First-principles data

optB88-vdW on rev-vdW-DF2 geometries run on clean (10-10) facet of AlN, ordered monolayer of the thiol C12H23F3S (R-SH → RS* + H*, R = 12,12,12-trifluorododecyl, H* on a surface anion), 2.59 molecules per nm², 2 per cell (remark: this kind of calculation missed its lab check; such changes were mostly too negative) finished: ΔWF upon coating (vacuum-level offset, band bending not included) = -0.04 eV
r2SCAN+rVV10 on rev-vdW-DF2 geometries run on clean silver (111) surface, ordered monolayer of the amine C18H39N (R-NH2 → RNH2*, R = octadecyl), 3.97 molecules per nm², 2 per cell (remark: this kind of calculation missed its lab check; such changes were mostly too negative; not every molecule is bonded to the surface) finished: work function difference (coated minus uncoated) = -1.56 eV
BEEF-vdW on rev-vdW-DF2 geometries run on clean tantalum (110) surface, ordered monolayer of the thiol C18H38S (R-SH → RS* + ½ H2, R = octadecyl), 4.35 molecules per nm², 1 per cell (remark: this kind of calculation missed its lab check; such changes were mostly too negative) finished: work function difference (coated minus uncoated) = -2.35 eV
r2SCAN+rVV10 on rev-vdW-DF2 geometries run on clean platinum (111) surface, ordered monolayer of the thiol C2H6S (R-SH → RS* + ½ H2, R = ethyl), 3.75 molecules per nm², 1 per cell (remark: this kind of calculation missed its lab check; such changes were mostly too negative) finished: work function difference (coated minus uncoated) = -2.09 eV
BEEF-vdW on rev-vdW-DF2 geometries run on clean rhodium (111) surface, ordered monolayer of the amine C6H7N (R-NH2 → RNH2*, R = phenyl), 3.22 molecules per nm², 1 per cell (remark: this kind of calculation missed its lab check; such changes were mostly too negative) finished: work function difference (coated minus uncoated) = -2.03 eV
BEEF-vdW on rev-vdW-DF2 geometries run on 4H-SiC(0001), with one OH on each top Si atom, ordered monolayer of the silanetriol C11H26O3Si (O-H* + R-Si(OH)3 → O-Si(OH)2R* + H2O, R = undecyl), 4.07 molecules per nm², 1 per cell (remark: this kind of calculation missed its lab check; on the hexagonally stacked one of this polytype's two terraces; such changes were mostly too negative; the silanes aren't cross-linked; the uncoated slab has two close forms, which differ in work function) finished: ΔWF upon coating (vacuum-level offset, band bending not included) = 0.73 eV
rev-vdW-DF2 run on clean palladium (111) surface, ordered monolayer of the phosphonic acid C6H7O3P (R-PO(OH)2 → RPO3H* + ½ H2, R = phenyl), 3.81 molecules per nm², 2 per cell (remark: this kind of calculation missed its lab check; r2SCAN+rVV10's magnetism here may be an artefact; such changes were mostly too negative) finished: work function difference (coated minus uncoated) = -1.34 eV
r2SCAN+rVV10 on rev-vdW-DF2 geometries run on clean cobalt (0001) surface, ordered monolayer of the thiol C11H22S (R-SH → RS* + ½ H2, R = undec-10-enyl), 4.76 molecules per nm², 1 per cell (remark: this kind of calculation missed its lab check; such changes were mostly too negative) finished: work function difference (coated minus uncoated) = -1.53 eV
BEEF-vdW on rev-vdW-DF2 geometries run on clean iridium (111) surface, ordered monolayer of the sulfonic acid C8H18O3S (R-SO3H → RSO3* + ½ H2, R = octyl), 5.24 molecules per nm², 1 per cell (remark: this kind of calculation missed its lab check; such changes were mostly too negative) finished: work function difference (coated minus uncoated) = -3.37 eV
r2SCAN+rVV10 on rev-vdW-DF2 geometries run on bare GaN(10-10), ordered monolayer of the thiol C11H25NS (R-SH → RS* + H*, R = 11-aminoundecyl, H* on a surface anion), 4.06 molecules per nm², 2 per cell (remark: this kind of calculation missed its lab check; such changes were mostly too negative) finished: ΔWF upon coating (vacuum-level offset, band bending not included) = -0.98 eV
BEEF-vdW on rev-vdW-DF2 geometries run on Si(111), with one H on each top Si atom, ordered monolayer of the alkene C8H3F5 (Si-H* + R-CH=CH2 → Si-CH2CH2R*, R = pentafluorophenyl), 2.61 molecules per nm², 1 per cell (remark: this kind of calculation missed its lab check; such changes were mostly too negative) finished: ΔWF upon coating (vacuum-level offset, band bending not included) = 0.88 eV
BEEF-vdW on rev-vdW-DF2 geometries run on clean nickel (111) surface, ordered monolayer of the carboxylic acid C12H25NO2 (R-COOH → RCOO* + ½ H2, R = 11-aminoundecyl), 4.81 molecules per nm², 1 per cell (remark: this kind of calculation missed its lab check; such changes were mostly too negative) finished: work function difference (coated minus uncoated) = -2.18 eV
optB88-vdW on rev-vdW-DF2 geometries run on H-capped Ge(111) (every first-layer Ge bearing a single H), ordered monolayer of the alkyne C10H18 (Ge-H* + R-C≡CH → Ge-CH=CHR*, R = octyl), 4.81 molecules per nm², 2 per cell (remark: this kind of calculation missed its lab check; such changes were mostly too negative) finished: ΔWF upon coating (vacuum-level offset, band bending not included) = -1.08 eV
rev-vdW-DF2 run on bare tetragonal SrTiO3(001), TiO2-ended, ordered monolayer of the phosphonic acid C10H6F17O3P (R-PO(OH)2 → RPO3H* + H*, R = 1H,1H,2H,2H-perfluorodecyl, H* on a surface anion), 1.65 molecules per nm², 1 per cell (remark: this kind of calculation missed its lab check; such changes were mostly too negative) finished: ΔWF upon coating (vacuum-level offset, band bending not included) = -0.60 eV
r2SCAN+rVV10 on rev-vdW-DF2 geometries run on bare hexagonal La2O3(0001), ordered monolayer of the amine C6H7N (R-NH2 → RNH2*, R = phenyl), 4.99 molecules per nm², 2 per cell (remark: this kind of calculation missed its lab check; such changes were mostly too negative) finished: ΔWF upon coating (vacuum-level offset, band bending not included) = -0.34 eV
BEEF-vdW on rev-vdW-DF2 geometries run on clean titanium (0001) surface, ordered monolayer of the phosphonic acid C8H19O3P (R-PO(OH)2 → RPO3H* + ½ H2, R = octyl), 3.85 molecules per nm², 2 per cell (remark: this kind of calculation missed its lab check; r2SCAN+rVV10's magnetism here may be an artefact; such changes were mostly too negative; a packing with broken molecules is lower, so the layer may not last; without spin, though the layer may be magnetic) finished: work function difference (coated minus uncoated) = -1.99 eV
BEEF-vdW on rev-vdW-DF2 geometries run on clean tungsten (110) surface, ordered monolayer of the carboxylic acid C7H5F9O2 (R-COOH → RCOO* + ½ H2, R = 1H,1H,2H,2H-perfluorohexyl), 3.54 molecules per nm², 1 per cell (remark: this kind of calculation missed its lab check; such changes were mostly too negative; a carboxylate has bent over, and binds through its carbon too) finished: work function difference (coated minus uncoated) = 0.92 eV
r2SCAN+rVV10 on rev-vdW-DF2 geometries run on pristine (101) face of TiO2 in the anatase structure, ordered monolayer of the carboxylic acid C9H18O2 (R-COOH → RCOO* + H*, R = octyl, H* on a surface anion), 5.17 molecules per nm², 2 per cell (remark: this kind of calculation missed its lab check; such changes were mostly too negative) finished: ΔWF upon coating (vacuum-level offset, band bending not included) = -0.77 eV
rev-vdW-DF2 run on clean Ta-terminated θ-TaN(0001), ordered monolayer of the carboxylic acid C7H6O2 (R-COOH → RCOO* + ½ H2, R = phenyl), 3.36 molecules per nm², 1 per cell (remark: this kind of calculation missed its lab check; such changes were mostly too negative; a carboxylate has bent over, and binds through its carbon too) finished: work function difference (coated minus uncoated) = -1.94 eV
BEEF-vdW on rev-vdW-DF2 geometries run on bare Au(111), ordered monolayer of the phosphonic acid C7H9O3P (R-PO(OH)2 → RPO3H* + ½ H2, R = benzyl), 3.92 molecules per nm², 2 per cell (remark: this kind of calculation missed its lab check; such changes were mostly too negative; without the herringbone reconstruction) finished: work function difference (coated minus uncoated) = -0.44 eV
r2SCAN+rVV10 on rev-vdW-DF2 geometries run on clean aluminum (111) surface, ordered monolayer of the thiol C4H10S (R-SH → RS* + ½ H2, R = butyl), 4.84 molecules per nm², 1 per cell (remark: this kind of calculation missed its lab check; such changes were mostly too negative; a thicker slab binds a little more weakly) finished: work function difference (coated minus uncoated) = -1.05 eV
rev-vdW-DF2 run on bare monoclinic WO3(001) substrate, ordered monolayer of the phosphonic acid C7H9O3P (R-PO(OH)2 → RPO3H* + H*, R = benzyl, H* on a surface anion), 3.69 molecules per nm², 2 per cell (remark: this kind of calculation missed its lab check; such changes were mostly too negative; protons moved, so the layer isn't quite the equation's product) finished: ΔWF upon coating (vacuum-level offset, band bending not included) = -1.79 eV
r2SCAN+rVV10 on rev-vdW-DF2 geometries run on clean (110) facet of RuAl, ordered monolayer of the alkyne C8H6 (R-C≡CH → RCC* + ½ H2, R = phenyl), 3.19 molecules per nm², 2 per cell (remark: this kind of calculation missed its lab check; r2SCAN+rVV10's magnetism here may be an artefact; such changes were mostly too negative) finished: work function difference (coated minus uncoated) = -1.10 eV
optB88-vdW on rev-vdW-DF2 geometries run on clean wurtzite ZnO(10-10), ordered monolayer of the carboxylic acid C13H23F3O2 (R-COOH → RCOO* + H*, R = 12,12,12-trifluorododecyl, H* on a surface anion), 2.98 molecules per nm², 1 per cell (remark: this kind of calculation missed its lab check; such changes were mostly too negative) finished: ΔWF upon coating (vacuum-level offset, band bending not included) = -0.16 eV
r2SCAN+rVV10 on rev-vdW-DF2 geometries run on (0001) face of α-quartz (SiO2) carrying 9.7 geminal silanol groups per square nanometre, ordered monolayer of the aminosilane C10H12F5NSi (O-H* + R-SiMe2(NMe2) → O-SiMe2R* + HNMe2, R = pentafluorophenyl), 1.95 molecules per nm², 2 per cell (remark: this kind of calculation missed its lab check; such changes were mostly too negative) finished: ΔWF upon coating (vacuum-level offset, band bending not included) = -0.17 eV
rev-vdW-DF2 run on clean rutile SnO2 (110) surface, ordered monolayer of the phosphonic acid C10H6F17O3P (R-PO(OH)2 → RPO3H* + H*, R = 1H,1H,2H,2H-perfluorodecyl, H* on a surface anion), 3.11 molecules per nm², 2 per cell (remark: this kind of calculation missed its lab check; sensitive to the slab's thickness; such changes were mostly too negative; a proton has passed between the heads, so the equation gives their average form) finished: ΔWF upon coating (vacuum-level offset, band bending not included) = -0.17 eV
rev-vdW-DF2 run on bare TiN(100), ordered monolayer of the thiol C11H25NS (R-SH → RS* + ½ H2, R = 11-aminoundecyl), 4.48 molecules per nm², 2 per cell (remark: this kind of calculation missed its lab check; such changes were mostly too negative) finished: work function difference (coated minus uncoated) = 1.12 eV
optB88-vdW on rev-vdW-DF2 geometries run on bare WC(0001), ending in W, ordered monolayer of the amine C10H6F17N (R-NH2 → RNH2*, R = 1H,1H,2H,2H-perfluorodecyl), 3.42 molecules per nm², 1 per cell (remark: this kind of calculation missed its lab check; such changes were mostly too negative; noisy by about 0.05 eV) finished: work function difference (coated minus uncoated) = -1.33 eV
r2SCAN+rVV10 on rev-vdW-DF2 geometries run on clean niobium (110) surface, ordered monolayer of the thiol C18H38S (R-SH → RS* + ½ H2, R = octadecyl), 4.34 molecules per nm², 1 per cell (remark: this kind of calculation missed its lab check; such changes were mostly too negative) finished: work function difference (coated minus uncoated) = -2.28 eV
rev-vdW-DF2 run on bare Cu(100), ordered monolayer of the alkyne C12H5F17 (R-C≡CH → RCC* + ½ H2, R = 1H,1H,2H,2H-perfluorodecyl), 3.16 molecules per nm², 1 per cell (remark: this kind of calculation missed its lab check; such changes were mostly too negative) finished: work function difference (coated minus uncoated) = 0.10 eV
r2SCAN+rVV10 on rev-vdW-DF2 geometries run on clean (100) facet of ZrN, ordered monolayer of the thiol C6H6S (R-SH → RS* + ½ H2, R = phenyl), 4.77 molecules per nm², 2 per cell (remark: this kind of calculation missed its lab check; such changes were mostly too negative) finished: work function difference (coated minus uncoated) = 1.04 eV
optB88-vdW on rev-vdW-DF2 geometries run on clean (100) facet of MgO, ordered monolayer of the amine C12H27N (R-NH2 → RNH2*, R = dodecyl), 4.55 molecules per nm², 2 per cell (remark: this kind of calculation missed its lab check; such changes were mostly too negative) finished: ΔWF upon coating (vacuum-level offset, band bending not included) = -1.51 eV